PBEsol gives YCuS2O8 (space group No. 38) a computed smallest direct gap of 2.605 eV.
HSE06@PBE predicts that InGa2AlO6 (space group No. 8) (uniaxial strain ε = +3% along [010]) has a computed smallest direct gap of 3.930 eV.
HSE06@PBE gives cubic CsO4Cl (uniaxial strain ε = +1% along [110]) a computed smallest direct gap of 7.202 eV.
PBE gives Hf3ZrO8 (space group No. 121) a computed smallest direct gap of 4.570 eV.
HSE06@PBE gives W3MoS4Se4 (space group No. 25) ((010) in-plane biaxial strain of -2%) a computed smallest direct gap of 1.387 eV.
HSE06@PBE predicts that tetragonal LiYO2 (space group No. 141) has a computed smallest direct gap of 6.080 eV.
HSE06@PBE predicts that a freestanding sheet of Sb2SeTe2 (+0.5% in-plane biaxial strain) has a computed smallest direct gap of 1.196 eV.
PBE0@PBE predicts that CdZnSn2O6 (space group No. 146) ((10-10) in-plane biaxial strain of +1.5%, no out-of-plane cell relaxation) has a computed smallest direct gap of 3.697 eV.
GLLB-SC gives a freestanding sheet of MoSeTe (+1.2% in-plane biaxial strain) a computed smallest direct gap of 1.508 eV.
HSEsol gives Pb4SSe2Te (space group No. 25) ((001) in-plane biaxial strain of -4.5%) a computed smallest direct gap of 1.143 eV.
GW (G0W0 from LDA) gives cubic SrF2 (space group Fm-3m) a computed smallest direct gap of 10.41 eV.
WC predicts that Mg3NH3 (space group Pm-3m) has a computed smallest direct gap of 3.546 eV.